Task: estimate the HSE06 result for Zn₃O(SO₄)₂ (zinc oxysulfate) in #11.
Answer: computed band gap 5.6 eV

Q: What does HSE06 give for RbNdSe₄ (rubidium neodymium selenide) in #125 (remark: 4f levels left out)?
A: The computed band gap is 1.3 eV.

Task: estimate the HSE06 result for KRhUS₃ (potassium rhodium uranium sulfide) in #63.
Answer: computed band gap 0.0 eV

Q: What does HSE06 give for RaCO₃ (radium carbonate) in #62?
A: The computed band gap is 6.2 eV.